Within HSEsol, CsYCdSe3 (space group Cmcm) is found to have an E_f of -1.57 eV atom⁻¹.
K2CuAlSb2 (space group Ibam) was studied in r²SCAN, where its E_f equals -0.41 eV atom⁻¹.
Within PBE, Al6Ga7U4 (space group Im-3m) is found to have an E_f of -0.19 eV atom⁻¹.
BiSrCs (space group F-43m) was studied in r2SCAN+rVV10, where its E_f equals -0.67 eV atom⁻¹.
Be2Rb2Si2O7 (space group Pnn2) was studied in r²SCAN, where its E_f equals -2.81 eV atom⁻¹.
Ba2Cd2I (space group P-6m2) was studied in r²SCAN, where its E_f equals -0.90 eV atom⁻¹.
Within r²SCAN, CeHgAsN (space group P4/nmm) is found to have an E_f of -0.87 eV atom⁻¹.
Within r²SCAN, Mg7Pd (space group Im-3m) is found to have an E_f of -0.13 eV atom⁻¹.
Within r²SCAN, Ir2Sr2Na2O9 (space group P321) is found to have an E_f of -1.68 eV atom⁻¹.
Within r2SCAN+rVV10, KRbTe (space group P4/nmm) is found to have an E_f of -1.19 eV atom⁻¹.
Within PBE, As (space group Cmmm) is found to have an E_f of 0.11 eV atom⁻¹. In experiments on As (yellow), the formation enthalpy is 14.6 kJ/mol (relative to gray arsenic).
PbBa2Cl6 (space group P-62m) was studied in r2SCAN+rVV10, where its E_f equals -2.50 eV atom⁻¹.
Nb3Hf4Lu3O20 (space group P-1) was studied in r2SCANh, where its E_f equals -3.58 eV atom⁻¹.
IrAsTe (space group P2_13) was studied in r²SCAN, where its E_f equals -0.50 eV atom⁻¹.
Within r2SCAN+rVV10, RhSeCl (space group P6_3mc) is found to have an E_f of -0.76 eV atom⁻¹.
Within PBE, BiLaBa4Se4 (space group P4/nmm) is found to have an E_f of -1.87 eV atom⁻¹.
Within r2SCAN+U, Fe2O5As (space group Pnma) is found to have an E_f of -1.57 eV atom⁻¹.
Within r²SCAN, ZrCsTe2 (space group P6_3/mmc) is found to have an E_f of -1.15 eV atom⁻¹.
SnAgTlTe4 (space group I-4) was studied in r2SCAN+rVV10, where its E_f equals -0.15 eV atom⁻¹.
Within r2SCAN+U, NaMgScF6 (space group R3) is found to have an E_f of -3.84 eV atom⁻¹.
Within r2SCAN+rVV10, Ca2PbI6 (space group P-3m1) is found to have an E_f of -1.48 eV atom⁻¹.
InPtCe (space group P-62m) was studied in PBE, where its E_f equals -0.92 eV atom⁻¹.
Within r2SCAN+rVV10, Mn3CoRbO8 (space group Cm) is found to have an E_f of -2.00 eV atom⁻¹.
Within r²SCAN, Mo2VAlO6 (space group R32) is found to have an E_f of -2.39 eV atom⁻¹.